Cu₂Ag₇ (R3̄) by EAM (force field) -> V/N 16.0 Å³/atom
La₄SbSe₂S (Imma) by r²SCAN -> V/N 29.5 Å³/atom
Zn₅Pd₆Y (Cmmm) by r²SCAN -> V/N 15.1 Å³/atom
Sn₃Pb₅S₈ (Pmm2) by GGA-PBEsol -> V/N 24.8 Å³/atom